When orthorhombic Fr2MnS2 (Ibam) is calculated with r2SCAN+rVV10, the total magnetic moment per atom is 0.00 μB per atom.

When hexagonal LaMg15 (P-6m2) is calculated with r2SCAN, the density of states at the Fermi energy is 0.43 per eV per atom.